Calculated properties

Compound; Symmetry; Case; Method; Remark; Result
KCrSbAsS₇; No. 1; -; GGA-PBEsol; -; volume 24.8 Å^3/atom
Cd₂I₃Cl; No. 166; -; r2SCAN+D3(BJ); -; "length of lattice vector a 8.301 Å; cell length c 20.52 Å; crystallographic density Dx 5.217 g/cc; mean distance to the closest neighbouring atom 2.871 Å; mean spacing of neighbouring layers 6.839 Å"
CoNiSi₂; No. 123; (110) surface, thickness t = 5.9 Å; SevenNet-0 (machine-learned potential); -; surface energy σ 0.49 J m⁻²
WMnCo₂P₂; No. 31; -; GGA-PBE; -; theoretical VBM–CBM gap 0.00 eV
HfZrZn; No. 107; (110) surface, thickness t = 6.8 Å; GGA-PBEsol; -; theoretical VBM–CBM gap 0.00 eV
CdZn4S4Se; R3m; -; GGA-PBEsol; -; "length of lattice vector a 3.882 Å; cell length c 47.91 Å; crystallographic density Dx 4.631 g/cc; mean distance to the closest neighbouring atom 2.347 Å; minimum atomic pair distance r_min 2.309 Å"
TaWGe₂Si₂; -; (100)-oriented film, with a thickness of about 8 Å, orientation given in the ordered crystal's own axes; GGA-PBEsol; -; electronic DOS in a window of about ±0.2 eV centered on the Fermi energy 0.691 states/eV per atom
BiSbSe2Te; R-3m; sheet, 1 layer; SevenNet-l3i5+D3(BJ) (machine-learned potential); -; ΔEf -0.19 eV atom⁻¹
SiGe; No. 51; (001) surface, 11.1-Å-thick slab passivated with hydrogen; GGA-PBEsol; -; "nucleus-to-nucleus film thickness excluding hydrogen atoms 9.578 Å; minimum interatomic distance excluding H atoms 2.368 Å"
MgZn₂S₂Se; No. 156; +1.5% biaxial strain in the (0001) plane, indexed on the ordered cell; GGA-PBE; -; "length of lattice vector a 4.040 Å; cell length c 9.647 Å"
AlGaPAs; No. 6; -; LDA; -; volume 21.0 Å^3/atom
VIr₃; No. 139; Ir_V× defect, 32 atoms/cell; GGA-PBE; -; electronic DOS in a window of about ±0.4 eV centered on the Fermi energy 0.842 states/eV per atom
YTaSe₆; No. 6; -; PBE+D3(BJ); -; electronic DOS in a window of about ±0.2 eV centered on the Fermi energy 0.242 states/eV per atom
3R-WS₂; -; two-dimensional crystal, 3 layers thick; PBE+D3(BJ); -; cleaving energy 0.59 J m⁻²
MoReS4; Pmma; sheet, 2 layers; PBE+D3(BJ); -; "mean distance to the closest neighbouring atom 2.389 Å; thickness t measured between outermost atomic centres 9.346 Å; mean spacing of neighbouring layers 6.050 Å"
ReMoO₆; No. 99; -; GGA-PBE; doubtful; electronic DOS in a window of about ±0.4 eV centered on the Fermi energy 0.166 states/eV per atom